1. O/TiN(100) at a coverage of 8.4 atoms/nm² on the initially bare surface, recoil ejection of TiO from the surface, TiO (bridging ligands included) given a 16.47 eV kick normal to and out of the surface, 1 Ti-N, 3 Ti-O and 1 O-Ti bonds to the surface, Ti lying 0.25 Å below the top atom, 0.71 nm² lateral cell, 0 K, one MD run: r²SCAN molecular dynamics TiO center-of-mass kinetic energy along the surface normal at 79.26 fs 2.12 eV, TiO center-of-mass kinetic energy along the surface normal at 100.94 fs 1.48 eV, TiO center-of-mass kinetic energy along the surface normal at 126.43 fs 1.08 eV